Computed values

crystal	system	functional	remark	result
PH3 adsorbate on Rh(111)	-	rev-vdW-DF2	this method missed its lab check	chemisorption or physisorption energy (negative if bound) -1.72 eV
Ni(iPr-dad)2 adsorbed on Ni(111)	iPr-dad: 1,4-diisopropyl-1,4-diazabutadiene	r2SCAN+rVV10//rev-vdW-DF2	the same calculation in rev-vdW-DF2 missed its lab check	chemisorption or physisorption energy (negative if bound) -2.86 eV; formation energy ΔEf with respect to solid nickel and gaseous CH4, NH3 and H2 15.02 eV